Computed values

DFT-PBEsol run on WTa2Si6 in C222, #21 finished: bulk modulus = 208 GPa
hybrid DFT (HSE06) run on Rb3LiI8 in Cm (remark: doubtful: it includes the strain energy of another functional's geometry) finished: formation energy = -1.10 eV per atom
rVV10 run on monoclinic GaTe, +1.5% uniaxial deformation along [010] finished: lowest optical phonon at the zone centre (negative if imaginary) = 38.57 cm⁻¹
DFT-PBEsol run on ordered GaP0.8Sb0.2 in Imm2, #44 finished: lowest optical phonon at the zone centre (negative if imaginary) = 52.51 cm⁻¹, mean lattice thermal conductivity at 300 K = 25.92 W/(m K), mean lattice thermal conductivity at 300 K with a single isotope of each element = 26.96 W/(m K)